Simulation summary

When In5NiSc3 (P-62m, #189) is calculated with DFT-r2SCAN, the mean interband ε2 from 800 to 2500 nm is 32.